Computed values

[DFT-r2SCAN] tantalum aluminum carbide (Ta3AlC2) (P6_3/mmc): one-dimensional r.m.s. amplitude of vibration of tantalum atoms at 0 K = 0.025 angstrom, one-dimensional r.m.s. amplitude of vibration of aluminum atoms at 0 K = 0.051 angstrom, one-dimensional r.m.s. amplitude of vibration of carbon atoms at 0 K = 0.048 angstrom
[DFT-r2SCAN] CuCr5Se8 (F-43m): one-dimensional r.m.s. amplitude of vibration of copper atoms at 0 K = 0.048 angstrom, one-dimensional r.m.s. amplitude of vibration of chromium atoms at 0 K = 0.044 angstrom, one-dimensional r.m.s. amplitude of vibration of selenium atoms at 0 K = 0.042 angstrom
[DFT-r2SCAN] CaRuO4 (I41/amd): one-dimensional r.m.s. amplitude of vibration of calcium atoms at 0 K = 0.051 angstrom, one-dimensional r.m.s. amplitude of vibration of ruthenium atoms at 0 K = 0.038 angstrom, one-dimensional r.m.s. amplitude of vibration of oxygen atoms at 0 K = 0.070 angstrom
[r2SCAN+rVV10] francium zinc iodide (FrZnI3) (Cmc2_1): one-dimensional r.m.s. amplitude of vibration of francium atoms at 0 K = 0.050 angstrom, one-dimensional r.m.s. amplitude of vibration of zinc atoms at 0 K = 0.053 angstrom, one-dimensional r.m.s. amplitude of vibration of iodine atoms at 0 K = 0.052 angstrom
[r2SCAN+rVV10] Pb2CdI6 (P-31m): one-dimensional r.m.s. amplitude of vibration of lead atoms at 0 K = 0.044 angstrom, one-dimensional r.m.s. amplitude of vibration of cadmium atoms at 0 K = 0.053 angstrom, one-dimensional r.m.s. amplitude of vibration of iodine atoms at 0 K = 0.049 angstrom
[DFT-r2SCAN] HfVGe (I4/mmm): one-dimensional r.m.s. amplitude of vibration of hafnium atoms at 0 K = 0.029 angstrom, one-dimensional r.m.s. amplitude of vibration of vanadium atoms at 0 K = 0.041 angstrom, one-dimensional r.m.s. amplitude of vibration of germanium atoms at 0 K = 0.035 angstrom
[DFT-r2SCAN] lanthanum rhodium oxide (La6RhO12) (R-3): one-dimensional r.m.s. amplitude of vibration of lanthanum atoms at 0 K = 0.033 angstrom, one-dimensional r.m.s. amplitude of vibration of rhodium atoms at 0 K = 0.031 angstrom, one-dimensional r.m.s. amplitude of vibration of oxygen atoms at 0 K = 0.060 angstrom
[DFT-r2SCAN] HfTiN2 (P4/mmm): one-dimensional r.m.s. amplitude of vibration of hafnium atoms at 0 K = 0.026 angstrom, one-dimensional r.m.s. amplitude of vibration of titanium atoms at 0 K = 0.044 angstrom, one-dimensional r.m.s. amplitude of vibration of nitrogen atoms at 0 K = 0.050 angstrom
[r2SCAN+rVV10] potassium lithium telluride (KLiTe) (P4/nmm): one-dimensional r.m.s. amplitude of vibration of potassium atoms at 0 K = 0.066 angstrom, one-dimensional r.m.s. amplitude of vibration of lithium atoms at 0 K = 0.096 angstrom, one-dimensional r.m.s. amplitude of vibration of tellurium atoms at 0 K = 0.044 angstrom
[DFT-r2SCAN] calcium iridium oxide (Ca5Ir3O12) (P-62m): one-dimensional r.m.s. amplitude of vibration of calcium atoms at 0 K = 0.046 angstrom, one-dimensional r.m.s. amplitude of vibration of iridium atoms at 0 K = 0.026 angstrom, one-dimensional r.m.s. amplitude of vibration of oxygen atoms at 0 K = 0.053 angstrom
[DFT-r2SCAN] MnCoGe (P3m1): one-dimensional r.m.s. amplitude of vibration of manganese atoms at 0 K = 0.043 angstrom, one-dimensional r.m.s. amplitude of vibration of cobalt atoms at 0 K = 0.044 angstrom, one-dimensional r.m.s. amplitude of vibration of germanium atoms at 0 K = 0.041 angstrom
[DFT-r2SCAN] YZnAsO (R-3m): one-dimensional r.m.s. amplitude of vibration of yttrium atoms at 0 K = 0.037 angstrom, one-dimensional r.m.s. amplitude of vibration of zinc atoms at 0 K = 0.047 angstrom, one-dimensional r.m.s. amplitude of vibration of arsenic atoms at 0 K = 0.040 angstrom, one-dimensional r.m.s. amplitude of vibration of oxygen atoms at 0 K = 0.057 angstrom
[r2SCAN+rVV10] Pd3P2Se6S2 (P-3m1): one-dimensional r.m.s. amplitude of vibration of palladium atoms at 0 K = 0.041 angstrom, one-dimensional r.m.s. amplitude of vibration of phosphorus atoms at 0 K = 0.050 angstrom, one-dimensional r.m.s. amplitude of vibration of selenium atoms at 0 K = 0.045 angstrom, one-dimensional r.m.s. amplitude of vibration of sulfur atoms at 0 K = 0.068 angstrom
[DFT-r2SCAN] rhodium ruthenium fluoride (RhRuF6) (R-3): one-dimensional r.m.s. amplitude of vibration of rhodium atoms at 0 K = 0.032 angstrom, one-dimensional r.m.s. amplitude of vibration of ruthenium atoms at 0 K = 0.032 angstrom, one-dimensional r.m.s. amplitude of vibration of fluorine atoms at 0 K = 0.059 angstrom
[DFT-r2SCAN] AgAlSeS (I2_12_12_1): one-dimensional r.m.s. amplitude of vibration of silver atoms at 0 K = 0.056 angstrom, one-dimensional r.m.s. amplitude of vibration of aluminum atoms at 0 K = 0.053 angstrom, one-dimensional r.m.s. amplitude of vibration of selenium atoms at 0 K = 0.045 angstrom, one-dimensional r.m.s. amplitude of vibration of sulfur atoms at 0 K = 0.054 angstrom
[DFT-r2SCAN] Co23B6 (Fm-3m): one-dimensional r.m.s. amplitude of vibration of cobalt atoms at 0 K = 0.040 angstrom, one-dimensional r.m.s. amplitude of vibration of boron atoms at 0 K = 0.058 angstrom
[DFT-r2SCAN] defect chalcopyrite ZnGa2Se4: one-dimensional r.m.s. amplitude of vibration of zinc atoms at 0 K = 0.048 angstrom, one-dimensional r.m.s. amplitude of vibration of gallium atoms at 0 K = 0.044 angstrom, one-dimensional r.m.s. amplitude of vibration of selenium atoms at 0 K = 0.043 angstrom
[DFT-r2SCAN] MoTeO6 (R-3): one-dimensional r.m.s. amplitude of vibration of molybdenum atoms at 0 K = 0.030 angstrom, one-dimensional r.m.s. amplitude of vibration of tellurium atoms at 0 K = 0.028 angstrom, one-dimensional r.m.s. amplitude of vibration of oxygen atoms at 0 K = 0.056 angstrom
[DFT-r2SCAN] CaPO3 (P2_1/c): one-dimensional r.m.s. amplitude of vibration of calcium atoms at 0 K = 0.050 angstrom, one-dimensional r.m.s. amplitude of vibration of phosphorus atoms at 0 K = 0.044 angstrom, one-dimensional r.m.s. amplitude of vibration of oxygen atoms at 0 K = 0.063 angstrom
[r2SCAN+U] Sr2FeO3Cl (P4/nmm): one-dimensional r.m.s. amplitude of vibration of strontium atoms at 0 K = 0.040 angstrom, one-dimensional r.m.s. amplitude of vibration of iron atoms at 0 K = 0.038 angstrom, one-dimensional r.m.s. amplitude of vibration of oxygen atoms at 0 K = 0.060 angstrom, one-dimensional r.m.s. amplitude of vibration of chlorine atoms at 0 K = 0.056 angstrom
[DFT-r2SCAN] In2CrTeO8 (Cmmm): one-dimensional r.m.s. amplitude of vibration of indium atoms at 0 K = 0.032 angstrom, one-dimensional r.m.s. amplitude of vibration of chromium atoms at 0 K = 0.036 angstrom, one-dimensional r.m.s. amplitude of vibration of tellurium atoms at 0 K = 0.027 angstrom, one-dimensional r.m.s. amplitude of vibration of oxygen atoms at 0 K = 0.055 angstrom
[DFT-r2SCAN] brannerite-type ZnV2O6 (C2/m): one-dimensional r.m.s. amplitude of vibration of zinc atoms at 0 K = 0.049 angstrom, one-dimensional r.m.s. amplitude of vibration of vanadium atoms at 0 K = 0.038 angstrom, one-dimensional r.m.s. amplitude of vibration of oxygen atoms at 0 K = 0.060 angstrom
[DFT-r2SCAN] Ba2CdB6O12 (R-3): one-dimensional r.m.s. amplitude of vibration of barium atoms at 0 K = 0.038 angstrom, one-dimensional r.m.s. amplitude of vibration of cadmium atoms at 0 K = 0.038 angstrom, one-dimensional r.m.s. amplitude of vibration of boron atoms at 0 K = 0.056 angstrom, one-dimensional r.m.s. amplitude of vibration of oxygen atoms at 0 K = 0.063 angstrom
[DFT-r2SCAN] SnNb2O6 (R3m): one-dimensional r.m.s. amplitude of vibration of tin atoms at 0 K = 0.044 angstrom, one-dimensional r.m.s. amplitude of vibration of niobium atoms at 0 K = 0.034 angstrom, one-dimensional r.m.s. amplitude of vibration of oxygen atoms at 0 K = 0.060 angstrom